## Mn1 O3 Tl1 in No. 12, transition: Néel
r2SCAN+U fit to orders results
Curie-Weiss temperature by the fit to orders: -14 K

## Co2 K1 O3 in No. 9, transition: Curie
r2SCAN+U fit to orders results
Curie-Weiss temperature by the fit to orders: -666 K

## perovskite KNiF3 in Pm-3m, transition: Néel
r2SCAN+U fit to orders results
Curie-Weiss temperature by the fit to orders: -290 K
magnon bandwidth by the fit to orders: 69 meV
magnon speed by the fit to orders: 24.4 km/s
experiment: Curie-Weiss temperature = -851 K (fit above 650 K)

## CoMn2TeO6 in R3, transition: Curie
r2SCAN+U fit to orders results
Curie-Weiss temperature by the fit to orders: -151 K

## La1 Mn1 O1 Sb1 in No. 129, transition: Néel
r2SCAN+rVV10 fit to orders results
Curie-Weiss temperature by the fit to orders: -1764 K

## Co1 Cr3 O6 in No. 148, transition: Néel
r2SCAN+U fit to orders results
Curie-Weiss temperature by the fit to orders: -160 K
magnon bandwidth by the fit to orders: 55 meV
magnon speed by the fit to orders: 12.4 km/s

## MnPtRh2Se6 in R-3, transition: Néel
r2SCAN+rVV10 fit to orders results
Curie-Weiss temperature by the fit to orders: -202 K
magnon bandwidth by the fit to orders: 16 meV

## F6 Ni2 Sr1 in No. 121, transition: Néel
r2SCAN+U fit to orders results
Curie-Weiss temperature by the fit to orders: -247 K
magnon bandwidth by the fit to orders: 61 meV
magnon speed by the fit to orders: 23.6 km/s

## LiMnSb in P4/nmm, transition: Néel
r2SCAN+rVV10 fit to orders results
Curie-Weiss temperature by the fit to orders: -1431 K

## Cr2 Cu5 Fe3 S10 in No. 1, transition: Néel
r2SCAN fit to orders results
Curie-Weiss temperature by the fit to orders: -1160 K

## manganous ferrite in No. 63
r2SCAN+U fit to orders results
Curie-Weiss temperature by the fit to orders: -762 K
experiment: MnFe2O4 (spinel, Fd-3m): Curie-Weiss temperature = 580 K (polycrystal, magnetic susceptibility)

## Fe1 S1 Se3 Zn3 in No. 25, transition: Néel
r2SCAN fit to orders results
Curie-Weiss temperature by the fit to orders: -687 K
magnon bandwidth by the fit to orders: 158 meV
magnon speed by the fit to orders: 53.1 km/s

## Sr2Mn3O8 in C2/m, transition: Curie
r2SCAN+U fit to orders results
Curie-Weiss temperature by the fit to orders: 13 K

## C2 Mn1 N2 in No. 215, transition: Curie
r2SCAN+rVV10 fit to orders results
Curie-Weiss temperature by the fit to orders: -431 K
magnon bandwidth by the fit to orders: 44 meV

## Cr2 Li1 O4 in No. 26, transition: Curie
r2SCAN+U fit to orders results
Curie-Weiss temperature by the fit to orders: 695 K
magnon bandwidth by the fit to orders: 323 meV
spin-wave stiffness by the fit to orders: 68 meV Å²

## Ba2 Cr1 F6 in No. 2, transition: Curie
r2SCAN+U fit to orders results
Curie-Weiss temperature by the fit to orders: -2 K

## Mn1 Mo2 O7 in No. 148, transition: Néel
r2SCAN fit to orders results
Curie-Weiss temperature by the fit to orders: -59 K

## K2 Mn3 S4 in No. 13, transition: Néel
r2SCAN fit to orders results
Curie-Weiss temperature by the fit to orders: -1980 K